Computed values

Rb2NaFeBr6 (Immm), spins parallel by PBEsol → net magnetization 0.50 μB/atom
RaMnTeO6 (P312, No. 149) by PBEsol+SOC → net magnetization 0.33 μB/atom
MnCu2TeO6 (R3, No. 146) by PBEsol → net magnetization 0.20 μB/atom
Pb2FeTaO6 (Pmm2) by LDA+U (remark: not the ground state) → net magnetization 0.50 μB/atom
cubic perovskite AgNiF3 (Pm-3m) by r2SCAN0 → net magnetization 0.00 μB/atom
Cs2NaMnH6 (P-3m1, No. 164), (0001) in-plane biaxial strain of -3% by PBEsol → net magnetization 0.20 μB/atom
FeCo2Ge4 (C2/m, No. 12), (001) in-plane biaxial strain of +1.6% by BEEF-vdW → net magnetization 0.13 μB/atom
Co2AlInO8 (P-1, No. 2), cell parameters taken from Ir2AlInO8 by r²SCAN → net magnetization 0.33 μB/atom
Ruddlesden–Popper Sr3V2O7, uniaxial strain ε = +3.6% along [100] by BEEF-vdW → net magnetization 0.15 μB/atom
TiMo2VTe8 (Pmm2, No. 25) by BEEF-vdW → net magnetization 0.06 μB/atom
MoCo5 (Cmmm, No. 65), (100) in-plane biaxial strain of +3% by r²SCAN → net magnetization 1.18 μB/atom
Fe4ZnGaN2 (P-6m2) by r²SCAN → net magnetization 0.94 μB/atom
CaAg2CuF8 (I-4, No. 82) by PBEsol → net magnetization 0.04 μB/atom
FeOBr (P2/c) by rVV10+SOC → net magnetization 0.00 μB/atom
RuCo3Ni4Ge4 (P3m1, No. 156) by rMS-RPBEl → net magnetization 0.26 μB/atom
Ni4ZnO8 (R-3m, No. 166) by WC → net magnetization 0.14 μB/atom
RuPtCuAl3 (Pmm2, No. 25) by WC → net magnetization 0.11 μB/atom
CsMnF6 (R-3m), on the lattice of CsReF6 by PBEsol → net magnetization 0.25 μB/atom
CuB2SiO6 (R-3, No. 148) by AM05+SOC → net magnetization 0.10 μB/atom
C10H14FeN4O12 (P-1, No. 2), at 8 GPa by PBEsol+SOC → net magnetization 0.10 μB/atom
Sr2CuMn3P4 (P-4m2, No. 115) by SOGGA11 → net magnetization 1.13 μB/atom
Ni5PdIn2 (I4/mmm, No. 139) by r2SCAN-L → net magnetization 0.19 μB/atom
BaSrLuFeO6 (F-43m) by PBEsol → net magnetization 0.30 μB/atom
GdH3 (P63/mmc), +2% biaxial strain in the (0001) plane by HSE06 → net magnetization 1.75 μB/atom